Simulation summary

| Compound | Space group | Case | Functional | Remark | Result | lab value |
|---|---|---|---|---|---|---|
| monoclinic Ga3AlO6 | Cm | neutral O monovacancy (site 5 of 6), 30-site supercell, all Δμ = 0 relative to the elemental phases | optB88-vdW | doubtful: it includes the strain energy of another functional's geometry | energy of formation 5.7 eV | - |
| trigonal ScInAlN3 | P3m1 | neutral Al monovacancy, 24-atom host supercell | revPBE | doubtful: the moment doesn't fit the electron count, so bands are partly filled on this k-mesh | net μ_spin per cell 1.542 μ_B; maximum atom-resolved spin moment 0.383 μ_B | - |
| orthorhombic Ca3SnH2(110) slab | Cmcm | t_film = 13.8 Å | r²SCAN | doubtful: it includes the strain energy of another functional's geometry | specific surface energy 0.9 J/m^2 | - |
| Hf2Zr2P4ICl3 | - | 2D form | GGA-PBEsol | doubtful | ionization potential (IP) 5.6 eV | - |
| cubic Ge5C3 | P-43m | - | r²SCAN | - | enthalpy of formation 0.6 eV per atom | - |
| tetragonal TiTaNbC3 | I4mm | neutral Ti monovacancy, 30-site supercell, all Δμ = 0 relative to the elemental phases | GGA-PBE | doubtful: it includes the strain energy of another functional's geometry | energy of formation 5.8 eV | - |
| rhombohedral CdZnSeTe | R3m | Sb dopant on a Zn site, on 1 of 7 sublattice sites | GGA-PBEsol | doubtful: the moment doesn't fit the electron count, so bands are partly filled on this k-mesh | net μ_spin per cell 0.750 μ_B; maximum atom-resolved spin moment 0.151 μ_B | - |
| orthorhombic Sc7AlN8 | Cmmm | Mg dopant on a Sc site (site 3 of 3), on 1 of 14 sublattice sites | PET-OMat-S (machine-learned potential) | - | substitution energy 3.0 eV | - |
| tetragonal Fe3Co2Al(110) slab | P4/mmm | t_film = 5.9 Å | r²SCAN | - | net magnetic moment μ 2.0 Bohr magnetons per atom | - |
| hexagonal hafnium mononitride | P6_3/mmc | neutral N monovacancy, 36-atom supercell at -3% (0001) epitaxial strain | GGA-PBE | - | average outward breathing displacement of the defect's nearest neighbours 0.019 Å; largest atomic shift in the host crystal 0.031 Å | - |
| alpha-Sr2VO4 | I4/mmm | (001) surface, 6.4 Å film | GGA-PBE | - | work function 1.8 eV | - |
| body-centered cubic strontium(311) slab | - | t_film = 8.0 Å | AM05 | - | DOS near EF (about ±0.2 eV) 0.955 states/eV per atom | - |
| monoclinic CoPt2NiSi4 | Pm | neutral Co antisite on the Pt site (next to 2 Co, 2 Pt and 6 Si), 32-atom host supercell | AM05 | - | DOS near EF (about ±0.4 eV) 0.284 states/eV per atom | - |
| monoclinic SnSi5C6 | Pm | - | GGA-PBEsol | - | me* 0.29 m0 | - |
| Ga3Al2P2As3 | Imm2 | - | GGA-PBE | - | bulk modulus K 69 GPa | - |
| orthorhombic Fe3Co(100) slab | Pmma | t_film = 5.9 Å | LDA | - | work function 4.9 eV | - |
| trigonal CsInI2 | P-3m1 | - | GGA-PBE | - | hole effective mass (harmonic mean over directions) 1.276 m0; isotropic shear modulus μ (Hill approximation) 4.36 GPa; Hill Young's modulus EH 11.53 GPa; elastic modulus C11 14.34 GPa; elastic modulus C12 8.78 GPa | - |
| vacancy-ordered double perovskite rubidium hexachlorotitanate(111) slab | Fm-3m | t_film = 11.8 Å | GGA-PBE | - | specific surface energy 0.1 J/m^2 | - |
| hexagonal magnesium sulphide | P6_3mc | Ag dopant on a Mg site (site 2 of 2), on 1 of 16 sublattice sites | LDA | doubtful: the moment doesn't fit the electron count, so bands are partly filled on this k-mesh | net μ_spin per cell 0.776 μ_B; maximum atom-resolved spin moment 0.171 μ_B | - |
| orthorhombic tin(II) sulfide(010) slab | Pnma | t_film = 4.0 Å | GGA-PBEsol | - | electron affinity χ 4.0 eV | SnS (Pnma): electron affinity = 3.65 eV (single crystal, 300 K, XPS and IPES) |
| monoclinic Ga7AlN8 | Cm | P dopant on a N site (site 2 of 6), on 1 of 24 sublattice sites | LDA | doubtful: it includes the strain energy of another functional's geometry | substitution energy 2.8 eV | - |
| monoclinic SnPtS2Se2 | Pm | 2D form, N = 2 layers | HSE06@PBE | - | calculated bandgap energy 1.5 eV | - |
| monoclinic BiSbSeTe2 | P2_1/m | 2D form, 1 monolayer | r2SCAN+D3(BJ) | - | ionization potential (IP) 5.3 eV | - |
| gamma-indium monoselenide | R3m | 2D form, 1 monolayer | LDA | - | ionization potential (IP) 6.2 eV | - |
| Sr2PbO4-type cadmium orthostannate(010) slab | - | t_film = 5.0 Å | GGA-PBEsol | - | electron affinity χ 4.8 eV | - |
| triclinic Cs4HfZrI7Br5 | P1 | - | r²SCAN | doubtful: it includes the strain energy of another functional's geometry | enthalpy of formation -1.8 eV per atom | - |
| fluorite-type PtAl2 | Fm-3m | (111) surface, 3.4 Å film | GGA-PBEsol | - | mean distance to the closest neighbouring atom 2.481 Å; distance between the top and bottom atomic planes of the slab 1.214 Å; minimum interatomic distance 2.481 Å | - |
| tetragonal ScTaRuFe(110) slab | P4mm | t_film = 8.7 Å | GGA-PBEsol | - | net magnetic moment μ 0.1 Bohr magnetons per atom | - |
| rhombohedral Si3C | R3m | - | WC | - | mean atomic volume 14 Å³ per atom | - |
| TiNbN2 | I41/amd | - | GGA-PBEsol | - | lattice constant a 4.299 Å; unit-cell edge length c 8.592 Å | - |
| tetragonal ZrTi3N4(110) slab | P4/mmm | t_film = 4.3 Å | GGA-PBEsol | - | DOS near EF (about ±0.2 eV) 0.464 states/eV per atom | - |
| monoclinic Na3BN2 | P2_1/c | neutral B monovacancy, 24-atom host supercell | TPSS | - | net μ_spin per cell 1 μ_B | - |